HSE gives LiIn2SbTe2 (I-4m2) ((110) in-plane biaxial strain of -1.5%) a lowest optical phonon at the zone centre (negative if imaginary) of 40.56 cm⁻¹.